orthorhombic disilicon dinitride oxide (space group Cmc2_1), cleavage on the (110) plane, sinoite, axes with c < b < a, cut at a 1.47 Å gap between atomic planes, both slabs ending in N; r²SCAN+rVV10 on r²SCAN geometries (remark: not checked against measurements); relaxed cleavage energy (sum over both faces, 1×1 cell) 4.34 J/m2; rigid decohesion energy (sum over both surfaces, no relaxation) 6.00 J/m2; peak cohesive stress in unrelaxed cleavage, approximated by the stress at r2SCAN's peak-stress opening 45.7 GPa
cubic germanium (space group Fd-3m), cleavage on the (100) plane, fracture between atomic planes initially 1.42 Å apart, faces reconstructed with lateral cell size 8.03 × 8.03 Å; r2SCAN meta-GGA (remark: not checked against measurements); work of cleavage into two relaxed surfaces with the energetically most favourable structure found at the r2SCAN level 2.12 J/m2
Ir (space group Fm-3m), cleavage through a sheet of Au on Ir sites in the (111) plane, 3.91 Au per nm² or 1 per 4 primitive cells of the plane, neutral cell, cut between atomic planes 2.22 Å apart; r²SCAN+rVV10 on r²SCAN geometries (remark: not checked against measurements); relaxed cleavage energy (sum over both faces) 4.99 J/m2
hexagonal tantalum(III) nitride (space group P-62m), cleavage on the (10-10) plane, ε-phase structure, with a stepped cut in a cell of 2.91 × 10.40 Å; r²SCAN+rVV10 on r²SCAN geometries (remark: not checked against measurements; r2SCAN probably overstates the clean faces' magnetism; may depend on the slab's thickness); work of cleavage into two relaxed surfaces with the energetically most favourable structure found at the r2SCAN level 7.19 J/m2